Within the RPA on formation and cohesion (on r²SCAN's orbitals), ZrFe6Ga6 (Immm) (remark: from hcp Zr) is found to have a formation energy E_f at the RPA level of -0.324 eV atom⁻¹.
Within r2SCAN, IrNiSr2O6 (No. 87) is found to have a V/N of 12.1 Å³/atom.
α-LiAlH4 (P21/c) was studied in the RPA on a reaction (on r²SCAN's orbitals), where its reaction energy for H2 release in the random phase approximation equals 0.20 eV per molecule.
SiAsS (No. 2) was studied in HSE06, where its computed minimum direct band gap equals 2.46 eV.
Within r²SCAN+DMFT at 600 K with a fixed double counting, paramagnetic, Sr2Ni3Sn5 (Ibam) is found to have an energy gap from paramagnetic DMFT of 0.0 eV, an effective mass enhancement from dynamical mean-field theory of 1.16, a Sommerfeld parameter γ per f.u. in dynamical mean-field theory (DMFT) of 11.5 mJ/(mol K²), a largest equal-time local moment ⟨m_z²⟩^(1/2) from dynamical mean-field theory (DMFT) of 0.95 Bohr magnetons and a largest dynamically screened local magnetic moment along a single axis in the paramagnetic phase (DMFT) of 0.06 Bohr magnetons.
Within r2SCAN, a (30-32)-oriented GaRhHf surface (No. 189) is found to have an E_vac − EF of 4.19 eV.
Within r²SCAN+DMFT at 600 K with a fixed double counting, paramagnetic, Ti2Ta2NbC5 (C2/m) (double counting: fixed, bands: r2scan, kelvin: 600) is found to have an energy gap from paramagnetic DMFT of 0.0 eV, an effective mass enhancement from dynamical mean-field theory of 1.10, a Sommerfeld parameter γ per f.u. in dynamical mean-field theory (DMFT) of 6.8 mJ/(mol K²), a largest dynamically screened local magnetic moment along a single axis in the paramagnetic phase (DMFT) of 0.00 Bohr magnetons and a largest equal-time local moment ⟨m_z²⟩^(1/2) from dynamical mean-field theory (DMFT) of 1.64 Bohr magnetons.
Within r2SCAN, Au4Pd4Mg (No. 139) is found to have a V/N of 16.1 Å³/atom.
V3CaO5 (No. 11) was studied in r²SCAN+U, where its rigidity modulus equals 90 GPa and its elastic modulus equals 230 GPa.
ZnSrSi (No. 194) was studied in r²SCAN+rVV10, where its formation energy equals -0.52 eV atom⁻¹.
Within r²SCAN+U, Co3As2O8 (No. 14) (remark: the magnetic order is undecided) is found to have a maximum local magnetic moment of 2.62 Bohr magnetons, a μ0M of 0.22 T and a FM stabilisation energy against the most favourable competing order of -10 meV per magnetic atom.
As measured, Pt2NiFe (P4/mmm) has a density of 15.39 g/cm³ (ferronickelplatinum, calculated from X-ray cell). Within r2SCAN, Pt2NiFe (No. 123) is found to have a calculated density of 15.49 g/cm^3, a formation energy with respect to competing phases of -25 meV per atom, a cohesive energy per atom of 5.47 eV atom⁻¹ and a N(EF) of 0.54 per eV per atom.
CaNaCl3 (No. 148) was studied in r2SCAN, where its incompressibility equals 26 GPa.
Within derived from VASP (r²SCAN) and from the RPA on formation and cohesion (on r²SCAN's orbitals), SnTa5 (No. 65) is found to have a RPA formation energy minus that of the density functional of -0.026 eV atom⁻¹.
Within r2SCAN, a (1 0 -1)-oriented Nb2TiC3 surface (No. 15) is found to have a surface energy σ of 1.66 J/m^2.
Within r2SCAN, the (101) surface of LaNiGa (Pnma) (no spin) is found to have an E_vac − EF of 2.37 eV.